DFT results

wurtzite AlN [P63mc], Re on Al's site, charge +3, spin 1/2, about Cs symmetry, nucleus: Al with 4 N at 1.84 to 2.06 Å, 3.12 Å from the atom with the most spin, mean of 2 alike by PBEsol on HSE06 geometries => quadrupole coupling eQVzz/h of ²⁷Al 16.5 MHz, net spin on the atom (in its Voronoi cell) 0.004 electrons
sapphire (Al₂O₃), Si–Zr defect pair (Si_Al–Zr_Al), charge -1, spin 1/2, about C1 symmetry, nucleus: Al with 6 O at 1.73 to 2.03 Å, 2.89 Å from the atom with the most spin by DFT-HSE06 (remark: this charge is never the stable one) => quadrupole coupling eQVzz/h of ²⁷Al -10.8 MHz, field-gradient asymmetry η 0.51, net spin on the atom (in its Voronoi cell) 0.005 electrons, net s spin on the atom (in its PAW sphere) 0.003 electrons, net p spin on the atom (in its PAW sphere) 0.001 electrons, net d spin on the atom (in its PAW sphere) 0.002 electrons